| formula | case | functional | remark | activation barrier from the separately adsorbed reactants [eV] |
|---|---|---|---|---|
| the reaction cyclo[C(O)CCH2CHCHCCHCH]* + O* → cyclo[C(O)CCHCHCHCCHCH]* + OH* on Rh(100) | - | RPBE//rev-vdW-DF2 | - | 0.84 |
| surface reaction between adsorbed Ir(acac)3 and O yielding Ir(acac)2* and CH3C(O)2CHC(CH3)O* at Ir(100) | acac: acetylacetonate | optB88-vdW//rev-vdW-DF2 | the same calculation in rev-vdW-DF2 missed its lab check; the saddle is only one stage's, and another may be higher; DFT didn't follow the whole path | 1.48 |
| the reaction NH* + O* → OH* + N* on Al-terminated D023-ZrAl3(110) | - | r2SCAN+rVV10//rev-vdW-DF2 | the same calculation in rev-vdW-DF2 missed its lab check | 1.46 |